DFT results

DFT-HSE06 run on CdGa4As4Se (R3m), +3% uniaxial strain along [11-20], other dimensions held finished: ⟨d_NN⟩ = 2.485 Å, minimum distance from Ga to its nearest neighbors = 2.442 Å, longest center-to-vertex distance in the Ga coordination polyhedron = 2.509 Å
DFT-HSE06 run on CsMnBr3 (Pm-3m, No. 221), with the lattice vectors of CsMnCl3 finished: ⟨d_NN⟩ = 2.779 Å, avg. NN distance at the Br site (2 neighbors) = 2.567 Å
DFT-r2SCAN run on Ca4Cd2As2BiSb (Cm, No. 8), with the lattice vectors of Ca4Mg2As2BiSb finished: ⟨d_NN⟩ = 2.859 Å, avg. NN distance at the Cd site (4 neighbors) = 2.838 Å
DFT-r2SCAN run on Li3Cu7 (C2/m, No. 12), with the lattice vectors of Au3Cu7 finished: ⟨d_NN⟩ = 2.590 Å, avg. NN distance at the Li site (12 neighbors) = 2.679 Å